r²SCAN with semicore states gives an O atom (bonded to 4 In and 1 Zn at 2.11 to 2.52 Å) in non-crystalline InGaZnO4 formed by cooling at 270 kelvin per picosecond (defect-free quenched configuration #8) (remark: such values missed their lab check; a learned potential made the glass) a quadrupole coupling C_Q of ¹⁷O of 3.94 MHz.